Calculated properties

## KNa2Au3SbP in R3m
r²SCAN+D4 results
remark: doubtful: it includes the strain energy of another functional's geometry
E_form: -0.47 eV per atom

## CrB-type NiB, sheared by +4.5% between the [010] and [100] axes
SCAN results
D(E) averaged from about 0.2 eV below to about 0.2 eV above EF: 0.275 states/eV per atom
average Fermi velocity: 4.836 10⁵ m/s

## SO2 in Aea2
LDA (VWN) results
calculated Eg (direct): 3.247 eV

## Cs2WO2S2 in C2/c, -2.25% (001) biaxial strain
DFT-PBEsol results
cell volume per atom: 27.6 A^3/atom

## Mg2Si2PSbAs2 in C2
DFT-r2SCAN results
d_min(P–first shell): 2.264 Å
longest P–X distance (X = first-shell neighbor): 2.540 Å

## Ti2Bi in I4/mmm
AM05 results
D(E) averaged from about 0.2 eV below to about 0.2 eV above EF: 1.240 states/eV per atom

## BaLu2As2 in I4/mmm
DFT-PBEsol results
remark: without LO-TO splitting
highest phonon wavenumber at q = 0 (without LO–TO splitting): 180 cm⁻¹

## HfV2WN4 in Pmm2
DFT-r2SCAN results
D(E) averaged from about 0.2 eV below to about 0.2 eV above EF: 0.315 states/eV per atom

## Cu4Zr2Se3S3 in Cm, -4.5% (001) biaxial strain
PET-MAD-S 1.6 (machine-learned potential) results
remark: without LO-TO splitting
highest phonon wavenumber at q = 0 (without LO–TO splitting): 357 cm⁻¹

## SrCu3SO3 in Pm
DFT-r2SCAN results
remark: doubtful: the cell and its end members may not have kept one structure
energy relative to the composition-weighted average of SrCu3O4 and SrCu3S4 in their Cmmm forms: 124.5 meV per atom

## Be-Au compound BeAu2 in I4/mmm
DFT-r2SCAN results
basal-plane ρλ: 8.745 10⁻¹⁶ Ω m²
ρ × λ parallel to the c axis: 8.729 10⁻¹⁶ Ω m²

## GaAl2PAs2 in P3m1, at 4 GPa
DD-r²SCANH results
calculated energy gap: 1.99 eV